Calculated properties

Mg3IrAu2 (space group P4/mmm) | RPA@r2SCAN | formation enthalpy: -0.5 eV/atom
HP-Bi2O3 | r²SCAN | electron effective mass: 0.33 mₑ